Simulation summary

At the optPBE-vdW level, WZrSi2 in No. 11 (same cell size and shape as WTiSi2) shows a N(E) within ~0.2 eV of EF of 0.396 states/eV per atom.

At the DFT-HSE06 level, Sc2GaN3 in No. 11 shows a calculated energy gap of 1.9 eV.

According to N12, CdHgSe2 in No. 8 (+1.5% equibiaxial strain in (001)) has an average volume per atom of 29 Å³ per atom.

At the DFT-PBEsol level, BaZn2N2 in No. 164 shows an average volume per atom of 14 Å³ per atom.

At the DFT-r2SCAN level, Al2InP3 in P6322 (-3.6% biaxial strain in the (10-10) plane) shows an average volume per atom of 17 Å³ per atom.

According to DFT-PBEsol, Na2HgCl3I in No. 1 (same cell size and shape as Ag2HgCl3I) (remark: without LO-TO splitting) has a highest phonon wavenumber at q = 0 (without LO–TO splitting) of 252 cm⁻¹.

At the DFT-PBEsol level, SrGaB2S2O4 in No. 2 shows a N(E) within ~0.4 eV of EF of 0.082 states/eV per atom, a G_VRH of 41.08 GPa, an isotropic Young's modulus in the Voigt–Reuss–Hill (VRH) scheme of 105.9 GPa, an ω_max(Γ) of the simulation cell of 1383 cm⁻¹, a Hill-averaged Poisson ratio of 0.289 and a polycrystalline P-wave velocity of 6.074 km s⁻¹.

According to PBEsol+D3(BJ), zinc-blende ZnSe in F-43m (+3.38% shear strain between [110] and [001]) has a strain energy per atom of 3.128 meV/atom and a shearing stress (τ) of 1.369 GPa.

According to DFT-PBEsol, In4As3Bi in P-43m has an average volume per atom of 30 Å³ per atom.

According to DFT-PBEsol, Co2NbSi2 in I4/mmm (+2.4% biaxial strain in the (100) plane) has a lowest ω_opt(Γ) (< 0 if imaginary) of 141.4 cm⁻¹.

According to SevenNet-l3i5 (machine-learned potential), fluorite-type LaH2 in No. 225 has a ΔHf of -0.6 eV/atom. In the lab, it shows a formation enthalpy of -49.6 kcal/mol, or -0.717 eV/atom (from dissociation pressures).

According to DFT (LDA), Ga4As3Sb in No. 160 has a calculated energy gap of 0.0 eV. Experimentally, GaAs0.75Sb0.25 (alloy, F-43m) has a band gap of 1.08 eV (film, 300 K, photoemission).